Computed values

Task: estimate the sX-LDA result for A15 Nb3Sb.
Answer: density of states within about 0.4 eV of the Fermi energy 0.586 states/eV per atom

Q: What does GGA-PBEsol give for CoNiAu2Cu2In2 (P-4m2) ((1,1) superlattice) (remark: not the ground state)?
A: The formation energy from the elements is 0.0 eV atom⁻¹.